Q: What does r2SCAN meta-GGA give for Sc8CoAl3 in P63mc?
A: The per-atom electron population of the occupied Sc(3d) states is 1.9, the DOS-weighted average of E − E$_{F}$ over occupied Sc 3d states is -1.28 eV, the per-atom electron population of the occupied Co(3d) states is 7.9, the DOS-weighted average of E − E$_{F}$ over occupied Co 3d states is -1.72 eV, the per-atom electron population of the occupied Al(3p) states is 2.8 and the DOS-weighted average of E − E$_{F}$ over occupied Al 3p states is -1.79 eV.

Task: estimate the r2SCAN meta-GGA result for NbHfSc$_{2}$O in P4/mmm.
Answer: per-atom electron population of the occupied Sc(3d) states 1.8, DOS-weighted average of E − E$_{F}$ over occupied Sc 3d states -1.60 eV, per-atom electron population of the occupied Hf(5d) states 2.9, DOS-weighted average of E − E$_{F}$ over occupied Hf 5d states -1.56 eV, per-atom electron population of the occupied Nb(4d) states 4.5 and DOS-weighted average of E − E$_{F}$ over occupied Nb 4d states -1.02 eV

Q: What does r2SCAN meta-GGA give for Co$_{3}$Sc in P6$_{3}$/mmc?
A: The per-atom electron population of the occupied Sc(3d) states is 2.0, the DOS-weighted average of E − E$_{F}$ over occupied Sc 3d states is -2.33 eV, the per-atom electron population of the occupied Co(3d) states is 7.8 and the DOS-weighted average of E − E$_{F}$ over occupied Co 3d states is -2.79 eV.

Q: What does r2SCAN meta-GGA give for Pd$_{3}$La$_{3}$Ge$_{8}$ in C2/m?
A: The per-atom electron population of the occupied La(5d) states is 2.1, the DOS-weighted average of E − E$_{F}$ over occupied La 5d states is -2.78 eV, the per-atom electron population of the occupied La(4f) states is 0.2, the DOS-weighted average of E − E$_{F}$ over occupied La 4f states is -1.58 eV, the per-atom electron population of the occupied Pd(4d) states is 9.2 and the DOS-weighted average of E − E$_{F}$ over occupied Pd 4d states is -3.65 eV.

Task: estimate the r2SCAN meta-GGA result for Rh$_{3}$ZrSc$_{2}$ in P4/mmm.
Answer: per-atom electron population of the occupied Sc(3d) states 1.8, DOS-weighted average of E − E$_{F}$ over occupied Sc 3d states -2.82 eV, per-atom electron population of the occupied Zr(4d) states 2.9, DOS-weighted average of E − E$_{F}$ over occupied Zr 4d states -3.28 eV, per-atom electron population of the occupied Rh(4d) states 8.4 and DOS-weighted average of E − E$_{F}$ over occupied Rh 4d states -3.16 eV

Task: estimate the r2SCAN meta-GGA result for tetragonal CeGa5Pd in P4/mmm, tetragonal.
Answer: per-atom electron population of the occupied Ga(4s) states 1.1, DOS-weighted average of E − E$_{F}$ over occupied Ga 4s states -6.19 eV, per-atom electron population of the occupied Ga(4p) states 1.8 and DOS-weighted average of E − E$_{F}$ over occupied Ga 4p states -3.26 eV

Q: What does r2SCAN meta-GGA give for RhInLa$_{2}$O$_{6}$ in P2$_{1}$/c?
A: The per-atom electron population of the occupied La(5d) states is 1.1, the band center ε_5d − E$_{VBM}$ of occupied La states is -3.83 eV, the per-atom electron population of the occupied La(4f) states is 0.2, the band center ε_4f − E$_{VBM}$ of occupied La states is -2.85 eV, the per-atom electron population of the occupied In(5s) states is 0.5 and the band center ε_5s − E$_{VBM}$ of occupied In states is -6.52 eV.

Q: What does r²SCAN+rVV10 give for C11H9NO2 in P-1?
A: The per-atom electron population of the occupied C(2p) states is 2.7, the band center ε_2p − E$_{VBM}$ of occupied C states is -5.07 eV, the per-atom electron population of the occupied H(1s) states is 0.7, the band center ε_1s − E$_{VBM}$ of occupied H states is -5.62 eV, the per-atom electron population of the occupied O(2p) states is 4.5 and the band center ε_2p − E$_{VBM}$ of occupied O states is -4.71 eV.

Q: What does r2SCAN meta-GGA give for Ga$_{7}$Cu$_{5}$Sc in Imm2?
A: The per-atom electron population of the occupied Ga(4p) states is 2.4 and the DOS-weighted average of E − E$_{F}$ over occupied Ga 4p states is -4.31 eV.

Q: What does r2SCAN meta-GGA give for Na2Al2O(BO3)2 in P-31c?
A: The per-atom electron population of the occupied Al(3p) states is 0.7, the band center ε_3p − E$_{VBM}$ of occupied Al states is -3.29 eV, the per-atom electron population of the occupied B(2p) states is 1.1, the band center ε_2p − E$_{VBM}$ of occupied B states is -4.04 eV, the per-atom electron population of the occupied O(2p) states is 5.1 and the band center ε_2p − E$_{VBM}$ of occupied O states is -2.22 eV.

Task: estimate the r²SCAN+U result for TiMn$_{3}$P$_{6}$Te$_{2}$O$_{24}$ in R3.
Answer: per-atom electron population of the occupied Te(5s) states 1.6, band center ε_5s − E$_{VBM}$ of occupied Te states -10.39 eV, per-atom electron population of the occupied Te(5p) states 1.8, band center ε_5p − E$_{VBM}$ of occupied Te states -6.72 eV, per-atom electron population of the occupied O(2p) states 5.0 and band center ε_2p − E$_{VBM}$ of occupied O states -4.02 eV

Task: estimate the r2SCAN meta-GGA result for Ga$_{3}$O$_{3}$N in Pm.
Answer: per-atom electron population of the occupied N(2p) states 4.4 and band center ε_2p − E$_{VBM}$ of occupied N states -2.01 eV

Task: estimate the r²SCAN+U+rVV10 result for In$_{5}$MnI$_{7}$ in Cm.
Answer: per-atom electron population of the occupied Mn(3d) states 5.2, band center ε_3d − E$_{VBM}$ of occupied Mn states -4.70 eV, per-atom electron population of the occupied In(5s) states 1.8, band center ε_5s − E$_{VBM}$ of occupied In states -3.30 eV, per-atom electron population of the occupied In(5p) states 1.1 and per-atom electron population of the occupied I(5p) states 5.3

Task: estimate the r²SCAN+rVV10 result for InYBa$_{2}$S$_{5}$ in Cmc2$_{1}$.
Answer: per-atom electron population of the occupied Ba(5p) states 6.0, band center ε_5p − E$_{VBM}$ of occupied Ba states -11.61 eV, per-atom electron population of the occupied Y(4d) states 1.8, per-atom electron population of the occupied In(5s) states 0.9, band center ε_5s − E$_{VBM}$ of occupied In states -6.10 eV and per-atom electron population of the occupied In(5p) states 1.6

Task: estimate the r2SCAN meta-GGA result for Pd4Cu3As2 in P-3m1.
Answer: per-atom electron population of the occupied Pd(4d) states 9.3, DOS-weighted average of E − E$_{F}$ over occupied Pd 4d states -3.25 eV, per-atom electron population of the occupied Cu(3d) states 9.8, DOS-weighted average of E − E$_{F}$ over occupied Cu 3d states -2.67 eV, per-atom electron population of the occupied As(4s) states 1.7 and DOS-weighted average of E − E$_{F}$ over occupied As 4s states -11.68 eV

Q: What does r2SCAN meta-GGA give for Cu$_{5}$YS$_{4}$ in Immm?
A: The per-atom electron population of the occupied Y(4d) states is 2.1, the per-atom electron population of the occupied Cu(3d) states is 9.8, the band center ε_3d − E$_{VBM}$ of occupied Cu states is -2.52 eV, the per-atom electron population of the occupied S(3p) states is 4.9 and the band center ε_3p − E$_{VBM}$ of occupied S states is -4.71 eV.

Q: What does r²SCAN+rVV10 give for C$_{26}$H$_{10}$F$_{2}$N$_{4}$S$_{2}$ in P$\bar{1}$?
A: The per-atom electron population of the occupied S(3p) states is 3.8, the band center ε_3p − E$_{VBM}$ of occupied S states is -3.69 eV, the per-atom electron population of the occupied F(2p) states is 5.2 and the band center ε_2p − E$_{VBM}$ of occupied F states is -6.85 eV.

Q: What does r²SCAN+rVV10 give for Rb2ZrBi2 in Ibam?
A: The per-atom electron population of the occupied Bi(6p) states is 4.1 and the band center ε_6p − E$_{VBM}$ of occupied Bi states is -1.55 eV.

Task: estimate the r²SCAN+U result for Ho2CuB8O16 in Pbam.
Answer: per-atom electron population of the occupied O(2p) states 4.9 and band center ε_2p − E$_{VBM}$ of occupied O states -3.53 eV

Task: estimate the r²SCAN+U result for V$_{3}$Y$_{2}$O$_{9}$ in P2$_{1}$.
Answer: per-atom electron population of the occupied Y(4d) states 1.1, band center ε_4d − E$_{VBM}$ of occupied Y states -4.48 eV, per-atom electron population of the occupied V(3d) states 2.9, band center ε_3d − E$_{VBM}$ of occupied V states -3.91 eV, per-atom electron population of the occupied O(2p) states 4.9 and band center ε_2p − E$_{VBM}$ of occupied O states -3.97 eV

Task: estimate the r2SCAN meta-GGA result for Ba2Mg6ZnAl in R-3m.
Answer: per-atom electron population of the occupied Ba(5p) states 6.0, DOS-weighted average of E − E$_{F}$ over occupied Ba 5p states -14.40 eV, per-atom electron population of the occupied Zn(3d) states 10, DOS-weighted average of E − E$_{F}$ over occupied Zn 3d states -7.60 eV, per-atom electron population of the occupied Al(3p) states 3.9 and DOS-weighted average of E − E$_{F}$ over occupied Al 3p states -1.85 eV

Task: estimate the r2SCAN meta-GGA result for SnMoTi in I4/mmm.
Answer: per-atom electron population of the occupied Sn(5p) states 2.8 and DOS-weighted average of E − E$_{F}$ over occupied Sn 5p states -3.15 eV

Q: What does r²SCAN+U give for Ti3VSb2(PO4)6 in R3?
A: The per-atom electron population of the occupied Sb(5p) states is 1.3, the band center ε_5p − E$_{VBM}$ of occupied Sb states is -7.23 eV, the per-atom electron population of the occupied P(3p) states is 1.0, the band center ε_3p − E$_{VBM}$ of occupied P states is -8.15 eV, the per-atom electron population of the occupied O(2p) states is 4.9 and the band center ε_2p − E$_{VBM}$ of occupied O states is -6.03 eV.

Q: What does r²SCAN+rVV10 give for AgPSe$_{3}$ in P2$_{1}$/c?
A: The per-atom electron population of the occupied Ag(4d) states is 9.7, the DOS-weighted average of E − E$_{F}$ over occupied Ag 4d states is -3.95 eV, the per-atom electron population of the occupied P(3p) states is 3.1, the per-atom electron population of the occupied Se(4p) states is 4.4 and the DOS-weighted average of E − E$_{F}$ over occupied Se 4p states is -2.72 eV.

Task: estimate the r2SCAN meta-GGA result for IrRu$_{3}$Zr$_{4}$ in Pmmm.
Answer: per-atom electron population of the occupied Zr(4d) states 2.9, DOS-weighted average of E − E$_{F}$ over occupied Zr 4d states -3.27 eV, per-atom electron population of the occupied Ru(4d) states 7.4, DOS-weighted average of E − E$_{F}$ over occupied Ru 4d states -3.00 eV, per-atom electron population of the occupied Ir(5d) states 7.9 and DOS-weighted average of E − E$_{F}$ over occupied Ir 5d states -3.74 eV

Q: What does r²SCAN+rVV10 give for InGe$_{6}$Te$_{8}$ in R$\bar{3}$?
A: The per-atom electron population of the occupied Te(5s) states is 1.8, the DOS-weighted average of E − E$_{F}$ over occupied Te 5s states is -10.88 eV, the per-atom electron population of the occupied Te(5p) states is 4.1 and the DOS-weighted average of E − E$_{F}$ over occupied Te 5p states is -2.47 eV.

Q: What does r²SCAN+rVV10 give for HfSe$_{2}$O$_{6}$ in R3?
A: The per-atom electron population of the occupied Hf(5d) states is 1.7, the band center ε_5d − E$_{VBM}$ of occupied Hf states is -3.92 eV, the per-atom electron population of the occupied Se(4p) states is 2.1, the band center ε_4p − E$_{VBM}$ of occupied Se states is -5.07 eV, the per-atom electron population of the occupied O(2p) states is 4.9 and the band center ε_2p − E$_{VBM}$ of occupied O states is -2.87 eV.

Task: estimate the r2SCAN meta-GGA result for Cr$_{2}$Y$_{2}$C$_{3}$ in C2/m.
Answer: per-atom electron population of the occupied Y(4d) states 2.0, per-atom electron population of the occupied Cr(3d) states 4.9, DOS-weighted average of E − E$_{F}$ over occupied Cr 3d states -2.47 eV, per-atom electron population of the occupied C(2p) states 3.2 and DOS-weighted average of E − E$_{F}$ over occupied C 2p states -3.18 eV

Task: estimate the r2SCAN meta-GGA result for Zr3Ir2Sn3 in P-62m.
Answer: per-atom electron population of the occupied Sn(5p) states 2.8 and DOS-weighted average of E − E$_{F}$ over occupied Sn 5p states -3.48 eV

Task: estimate the r2SCAN meta-GGA result for Hf2BBi in R-3m.
Answer: per-atom electron population of the occupied Hf(5d) states 2.9, DOS-weighted average of E − E$_{F}$ over occupied Hf 5d states -2.70 eV, per-atom electron population of the occupied B(2p) states 2.7, DOS-weighted average of E − E$_{F}$ over occupied B 2p states -2.46 eV, per-atom electron population of the occupied Bi(6s) states 1.7 and DOS-weighted average of E − E$_{F}$ over occupied Bi 6s states -11.67 eV

Task: estimate the r²SCAN+rVV10 result for Au$_{2}$K$_{4}$SbP in Amm2.
Answer: per-atom electron population of the occupied K(3p) states 6.0, band center ε_3p − E$_{VBM}$ of occupied K states -14.77 eV, per-atom electron population of the occupied Au(5d) states 9.7, band center ε_5d − E$_{VBM}$ of occupied Au states -3.88 eV, per-atom electron population of the occupied Sb(5s) states 1.7 and band center ε_5s − E$_{VBM}$ of occupied Sb states -8.55 eV

Q: What does r2SCAN meta-GGA give for Sr2Cu3ZnSn4 in P-4m2?
A: The per-atom electron population of the occupied Sn(5p) states is 3.5 and the DOS-weighted average of E − E$_{F}$ over occupied Sn 5p states is -2.63 eV.